tetragonal BiOI / r2SCAN / electronic dielectric constant: 6.99
KNaB10C2 in I4/m / r2SCAN / electronic dielectric constant: 5.67 / lowest zone-center optical phonon frequency: 134 cm^-1 / highest Γ-point phonon frequency including LO–TO splitting: 1296 cm^-1
orthorhombic KAuSe in Cmme / r2SCAN / electronic dielectric constant: 4.55
monoclinic Li₄ScTeBr₅ in C2/m / r2SCAN / electronic dielectric constant: 4.18 / lowest optical phonon frequency: -70 cm^-1 / highest Γ-point phonon frequency including LO–TO splitting: 346 cm^-1 / refractive index for light polarised along the slowest principal axis: 2.26 / largest principal value of Z*(Sc): 6.22 e